Calculated properties

Calculations on solid La(C13H23)3 (C13H23 has SMILES C=C(C=C([CH2-])C(C)(C)C)C(C)(C)C) (molecular crystal, space group P-1, 2 formula units per primitive cell) with PBE0-D4//rev-vdW-DF2 (remark: the same calculation in rev-vdW-DF2 missed its lab check on differences between like compounds) yield a magnitude of the static lattice energy (vibrations neglected) of 136.0 kJ mol⁻¹, a Δ_subH at 298 K (approximated by static Δ_subE − 2RT) of 131.0 kJ mol⁻¹ and a van der Waals (D4) contribution to the static-lattice sublimation energy of 167.6 kJ mol⁻¹.